DFT results

Calculations on diffusion of the Ti self-interstitial along the Σ13 (510)[001] symmetric tilt grain boundary in rock-salt TiN with RPBE (remark: not checked against measurements) yield a segregation energy from the same defect in bulk TiN (negative if bound) of -8.05 eV.